Simulation summary

We ran r2SCAN+D3(BJ) on C26H10F2N4S2 in P-1 (at 4 GPa) (remark: doubtful: the cell isn't fully relaxed) and found that its electron effective mass is 0.78 electron masses.

We ran DFT (PBEsol) on NaBa2O6I in Fm-3m and found that its electron effective mass is 0.49 electron masses.

We ran SCAN on MoW$_2$Se$_6$ in P-6m2 (+1.5% biaxial strain in the (0001) plane, other dimensions held) and found that its electron effective mass is 0.68 electron masses.

We ran DFT (r2SCAN) on WBi$_2$O$_6$ in Aea2 (+2% biaxial strain in the (100) plane, other dimensions held) and found that its electron effective mass is 1.23 electron masses.

When C$_{13}$H$_{16}$Ru in P2$_1$2$_1$2$_1$ (at 2 GPa) is calculated with DFT (r2SCAN), the electron effective mass is 3.44 electron masses.

When CsMg3ZnPAs2 in Pmm2 (-1.5% equibiaxial strain in (010)) is calculated with hybrid DFT (HSE06), the electron effective mass is 0.32 electron masses.

When tetragonal WO3 in P4/ncc (+1.5% uniaxial strain along [001], other dimensions held) is calculated with DFT (r2SCAN) (remark: doubtful), the electron effective mass is 0.30 electron masses. Measurements on unstrained WO3 (P21/c) find an electron mass of 0.9 m_e (298 K, approximate value).

We ran DFT (r2SCAN) on Ge2HfSiO8 in Pmmm and found that its electron effective mass is 0.38 electron masses.